First-principles data

One impact of a neutral 25 eV Ar atom on α-cristobalite SiO2(101) with 2.4 OSiMe3 and 2.4 OH per nm² (incident along the normal, aimed at a point 0.1 Å from the highest Si atom, on a line that passes 0.87 Å from H 2.2 Å above the top and 1.28 Å from C 1.2 Å above the top, slab at 0 K, depths below the host's highest atom, negative above it) was studied in r²SCAN molecular dynamics (remark: one trajectory, not a mean), where its distance from the projectile to its nearest atom (at 40.6 fs) equals 1.64 Å, its distance from the projectile to its nearest atom (at 46.2 fs) equals 1.81 Å, its distance from the projectile to its nearest atom (at 96.6 fs) equals 3.21 Å, its distance from the projectile to its nearest atom (at 142.1 fs) equals 3.32 Å, its distance from the projectile to its nearest atom (at 164.7 fs) equals 3.09 Å and its distance from the projectile to its nearest atom (at 210.4 fs) equals 3.03 Å.
One impact of a neutral 50 eV Ar atom on free sheet of graphene (incident at 55° from the normal, on a line that passes 1.92 Å from C at the top and 1.27 Å from C at the top, slab at 0 K, depths below the host's highest atom, negative above it) was studied in r²SCAN molecular dynamics (remark: one trajectory, not a mean), where its distance from the projectile to its nearest atom (at 0.8 fs) equals 3.45 Å, its distance from the projectile to its nearest atom (at 5 fs) equals 3.11 Å, its distance from the projectile to its nearest atom (at 9.2 fs) equals 2.82 Å, its distance from the projectile to its nearest atom (at 13.4 fs) equals 2.47 Å, its distance from the projectile to its nearest atom (at 17.6 fs) equals 2.07 Å and its distance from the projectile to its nearest atom (at 21.9 fs) equals 1.76 Å.
Within r²SCAN molecular dynamics, one impact of a neutral 5 eV Cl atom on bare Ru(0001) (incident along the normal, aimed at a point 0.1 Å from the highest Ru atom, on a line that passes 0.10 Å from Ru at the top and 1.48 Å from Ru 2.0 Å below the top, slab at 0 K, depths below the host's highest atom, negative above it) (remark: one trajectory, not a mean) is found to have a distance from the projectile to its nearest atom (at 75.5 fs) of 3.63 Å, a distance from the projectile to its nearest atom (at 101.3 fs) of 3.92 Å, a distance from the projectile to its nearest atom (at 181.7 fs) of 4.05 Å, a distance from the projectile to its nearest atom (at 262.1 fs) of 3.58 Å, a distance from the projectile to its nearest atom (at 334.1 fs) of 2.17 Å and a distance from the projectile to its nearest atom (at 392.2 fs) of 2.47 Å.
One impact of a neutral 25 eV Ne atom on Si(100)-(2×1) surface with all dimers doubly occupied by Cl (one per dimer atom) (polar angle 0°, aim 0.1 Å from highest Si, trajectory clearing Cl at 1.9 Å above the top by 0.75 Å and Si at the top by 0.10 Å, T_slab = 0 K, depth origin at the host's highest atom, positive downward) was studied in r²SCAN molecular dynamics (remark: one trajectory, not a mean), where its distance from the projectile to its nearest atom (at 27.2 fs) equals 2.17 Å, its distance from the projectile to its nearest atom (at 36.2 fs) equals 1.65 Å, its distance from the projectile to its nearest atom (at 65 fs) equals 2.97 Å, its distance from the projectile to its nearest atom (at 94.9 fs) equals 2.09 Å, its distance from the projectile to its nearest atom (at 118.9 fs) equals 2.82 Å and its distance from the projectile to its nearest atom (at 160.9 fs) equals 3.45 Å.
One impact of a neutral 25 eV Kr atom on uncovered (-111) face of HfO2 in the monoclinic phase (θ = 0°, aim point 0.1 Å from the topmost Hf atom, impact parameters 1.69 Å to O at the top and 0.10 Å to Hf at 0.9 Å below the top, T = 0 K, depth positive below the host's topmost atom and negative above) was studied in r²SCAN molecular dynamics (remark: one trajectory, not a mean), where its distance from the projectile to its nearest atom (at 58.7 fs) equals 2.36 Å, its distance from the projectile to its nearest atom (at 76.7 fs) equals 3.00 Å, its distance from the projectile to its nearest atom (at 94.4 fs) equals 3.34 Å and its distance from the projectile to its nearest atom (at 112.7 fs) equals 3.79 Å.
One impact of a neutral 25 eV F atom on monolayer of MoS2 (incident along the normal, on a line that passes 1.44 Å from S at the top and 1.89 Å from S at the top, slab at 0 K, depths below the host's highest atom, negative above it) was studied in r²SCAN molecular dynamics (remark: one trajectory, not a mean), where its distance from the projectile to its nearest atom (at 0.6 fs) equals 3.24 Å, its distance from the projectile to its nearest atom (at 4.5 fs) equals 2.69 Å, its distance from the projectile to its nearest atom (at 8.4 fs) equals 2.18 Å, its distance from the projectile to its nearest atom (at 12.3 fs) equals 1.74 Å, its distance from the projectile to its nearest atom (at 16.3 fs) equals 1.45 Å and its distance from the projectile to its nearest atom (at 20.8 fs) equals 1.49 Å.
Within r²SCAN molecular dynamics, one impact of a neutral 25 eV Ar atom on TiN(111), with a full layer of O in the places of the next N (incident along the normal, on a line that passes 0.46 Å from O 0.9 Å above the top and 1.34 Å from Ti at the top, slab at 0 K, depths below the host's highest atom, negative above it) (remark: one trajectory, not a mean) is found to have a distance from the projectile to its nearest atom (at 1.2 fs) of 3.30 Å, a distance from the projectile to its nearest atom (at 7.1 fs) of 2.66 Å, a distance from the projectile to its nearest atom (at 13 fs) of 2.05 Å, a distance from the projectile to its nearest atom (at 20.4 fs) of 1.59 Å, a distance from the projectile to its nearest atom (at 23.1 fs) of 1.60 Å and a distance from the projectile to its nearest atom (at 32.2 fs) of 2.05 Å.